optB88-vdW//r2SCAN+rVV10 gives the reaction Ru(tmm)(CO)3 → Ru(tmm)(CO)2* + CO* (Ru(tmm)(CO)3 = tricarbonyl(trimethylenemethane)ruthenium) at a full inhibitor layer of butanoic acid (bound by nPrCOOH → C4H7O2* + ½ H2; 5.6 per nm²) on pristine (100) surface of TiN (1.78 nm² of surface per supercell) (remark: not checked against measurements; from a constrained structure, not a true saddle; its electronic state is in doubt) an Ea from the adsorbed state of 4.86 eV.

ωB97M-V//r2SCAN+rVV10 gives the reaction O-H* + ZnEt2 → O-ZnEt* + C2H6 (ZnEt2 = diethylzinc) on amorphous HfO2 with 6.7 OH per nm² (1.19 nm² cell) (remark: r2SCAN+rVV10 missed its lab check on barriers; one patch of a glass that a learned potential made) an Ea from the adsorbed state of 0.83 eV and a transition-state energy referenced to the reactants at infinite separation of -0.27 eV.

rev-vdW-DF2//r2SCAN+rVV10 gives the reaction MoCl5 → MoCl4* + Cl* (opening one of the surface's Si-O bonds) on SiO2(101) (α-cristobalite, 4.9 surface Cl/nm²) (1.63 nm² of surface per supercell) (remark: r2SCAN+rVV10 missed its lab check on barriers; a lower path may exist) an Ea from the adsorbed state of 3.19 eV and a transition-state energy referenced to the reactants at infinite separation of 2.88 eV.

optB88-vdW//r2SCAN+rVV10 gives the reaction Mo(CO)2(NO)* + H2 → Mo(CO)(NO)(H2)* + CO on amorphous WO3 with 4.1 OH per nm² (a model of tungsten's native oxide), carrying the product of O-H* + Mo(MeCp)(CO)2(NO) → O-Mo(CO)2(NO)* + MeCpH (1.46 nm² cell) (remark: not checked against measurements; an approximate top, which may be no true saddle; includes a rearrangement of the surface; one patch of a glass that a learned potential made; the precursor's own reaction is doubtful) an Ea from the adsorbed state of 1.46 eV.

rev-vdW-DF2//r2SCAN+rVV10 gives the reaction Mo(PhEt)(PhEt·H)* + H2 → Mo(PhEt·H)(H2)* + PhEt on amorphous Al2O3 with 7.2 OH per nm² after the reaction O-H* + Mo(PhEt)2 → O-Mo(PhEt)(PhEt·H)* (2.22 nm² of surface per supercell) (remark: not checked against measurements; a lower path may exist; one patch of a glass that a learned potential made; the slab has a lower form) an Ea from the adsorbed state of 1.13 eV and a transition-state energy referenced to the reactants at infinite separation of 1.07 eV.

r2SCAN+rVV10 gives the reaction MoH2(PhEt)* + H2 → MoH2(H2)* + PhEt on Si(100)-(2×1), with one H on each dimer atom, carrying the product of Mo(PhEt)2 → Mo(PhEt)* + PhEt (with further changes of bonds) (1.18 nm² cell) (remark: not checked against measurements; a lower path may exist; the precursor's own reaction is doubtful; the products lie above the transition state) an Ea from the adsorbed state of 1.75 eV and a transition-state energy referenced to the reactants at infinite separation of 1.68 eV.

r2SCAN+rVV10 gives the reaction Mo(C6H6)(C6H5)* + H2 → Mo(C6H5)(H2)* + C6H6 (with the co-reactant's H-H bond parted) on Cu2O(100) with 5.6 bridging OH per nm² (a model of copper's native oxide), carrying the product of Mo(C6H6)2 → C12H11Mo* + H* (by C-H scission) (1.43 nm² of surface per supercell) (remark: not checked against measurements; a higher saddle may lie on the way; a lower path may exist; an approximate top, which may be no true saddle; an unconfirmed saddle; the precursor's own reaction is doubtful) an Ea from the adsorbed state of 1.38 eV and a transition-state energy referenced to the reactants at infinite separation of 1.27 eV.

r2SCAN+rVV10 gives the reaction Ru(acac)(CO)2* + H2 → RuH(CO)2* + Hacac on amorphous Si3N4 with 4.3 NH2 and 4.3 NH per nm², carrying the product of N-H* + Ru(acac)2(CO)2 → N-Ru(acac)(CO)2* + Hacac (2.33 nm² of surface per supercell) (remark: not checked against measurements; its edge-sharing tetrahedra may be unusually reactive; one patch of a glass that a learned potential made; the precursor's own reaction is doubtful; the slab has a lower form) an Ea from the adsorbed state of 0.99 eV, a transition-state energy referenced to the reactants at infinite separation of 0.52 eV, a reaction energy from the separated reactants to the adsorbed products of -0.04 eV, an energy of the separated products relative to the separated reactants of 0.26 eV and a reaction energy for desorption of the gaseous product of 0.30 eV.

rev-vdW-DF2//r2SCAN+rVV10 gives the reaction C3H7O* + H2O → iPrOH + OH* at a full inhibitor layer of isopropanol (bound by iPrOH → C3H7O* + ½ H2; 3.4 per nm²) on bare Cu(111) (1.48 nm² cell) (remark: r2SCAN+rVV10 missed its lab check on layers' densities and losses) an Ea from the adsorbed state of 0.08 eV, a transition-state energy referenced to the reactants at infinite separation of -0.20 eV, a reaction energy from the separated reactants to the adsorbed products of -0.27 eV, an energy of the separated products relative to the separated reactants of 0.46 eV and a reaction energy for desorption of the gaseous product of 0.73 eV.

r2SCAN+rVV10 gives the reaction RuCp2 → Ru(C5H5)* + C5H5* (RuCp2 = bis(cyclopentadienyl)ruthenium) on hydroxylated wurtzite ZnO(0001), with 5.6 bridging OH per nm² (1.08 nm² cell) (remark: this method missed its lab check on barriers; from a constrained structure, not a true saddle; the polar slab has an unscreened field) an Ea from the adsorbed state of 1.52 eV and a transition-state energy referenced to the reactants at infinite separation of 0.71 eV.

r2SCAN+rVV10 predicts that the reaction Mo(PhEt)2 → C16H19Mo* + H* (by C-H scission; Mo(PhEt)2 = bis(ethylbenzene)molybdenum) on clean Co(0001) (1.47 nm² of surface per supercell) (remark: this method missed its lab check on barriers; a higher saddle may lie on the way; a lower path may exist; the adsorbed molecule has a nearly broken bond) has an Ea from the adsorbed state of 0.44 eV.

rev-vdW-DF2//r2SCAN+rVV10 predicts that the reaction Ru(tmm)(CO)3 → C7H5O3Ru* + H* (by C-H scission; Ru(tmm)(CO)3 = tricarbonyl(trimethylenemethane)ruthenium) at a full inhibitor layer of butylphosphonic acid (bound by BuPO3H2 → PC4H10O3* + ½ H2; 5.7 per nm²), less one molecule per cell, on clean Ru(0001) (1.57 nm² of surface per supercell) (remark: not checked against measurements; the reference layer relaxed to a lower form; the top may be a constrained point on the way into the layer) has an Ea from the adsorbed state of 2.27 eV.

optB88-vdW//r2SCAN+rVV10 gives the reaction Hf(NMe2)4 → Hf(NMe2)3* + NMe2* (Hf(NMe2)4 = tetrakis(dimethylamido)hafnium) on distorted cubic TaN(100), bare (1.54 nm² of surface per supercell) (remark: r2SCAN+rVV10 missed its lab check on barriers; a structure isn't fully relaxed; includes a rearrangement of the surface; its electronic state is in doubt; the ideal slab's distortion is peculiar to this cell) an Ea from the adsorbed state of 0.90 eV.

r2SCAN+rVV10 predicts that the reaction PCl3 → PCl2* + Cl* on Ge(100) (2×1) reconstructed surface with every dimer atom capped by one H (1.28 nm² of surface per supercell) (remark: this method missed its lab check on barriers; a structure isn't fully relaxed; an approximate top, which may be no true saddle; other bonds change too; the saddle may be that of another motion) has an Ea from the adsorbed state of 1.37 eV and a transition-state energy referenced to the reactants at infinite separation of 1.03 eV.

optB88-vdW//r2SCAN+rVV10 predicts that the reaction C4H7O* + H2O → C4H8O + OH* at a full inhibitor layer of butanoic acid (bound by nPrCOOH → C4H7O* + O* + ½ H2; 4.0 per nm²) on bare W(110) (1.48 nm² cell) (remark: r2SCAN+rVV10 missed its lab check on layers' densities and losses) has an Ea from the adsorbed state of 0.51 eV, a transition-state energy referenced to the reactants at infinite separation of 0.06 eV, a reaction energy from the separated reactants to the adsorbed products of -1.11 eV, an energy of the separated products relative to the separated reactants of 0.79 eV and a reaction energy for desorption of the gaseous product of 1.90 eV.

r2SCAN+rVV10 gives the reaction Mo(CO)6 → Mo(CO)5* + CO* on bare CoSi2(111), ending in a Si-Co-Si trilayer (1.10 nm² cell) (remark: this method missed its lab check on barriers; a higher saddle may lie on the way; a lower, reacted state exists; includes a rearrangement of the surface; other bonds change too; the adsorbed molecule has a nearly broken bond) an Ea from the adsorbed state of 0.19 eV.